First-principles data

Compound & Theory & Remark & Energy of the defect at the boundary minus that of the same defect in bulk NiAl [eV] \\
\hline
substitutional Mn–V_Ni pair diffusion along the Σ3 (111)[1-10] symmetric tilt grain boundary in CsCl-type NiAl & DFT-r2SCAN & not checked against measurements & -0.56 \\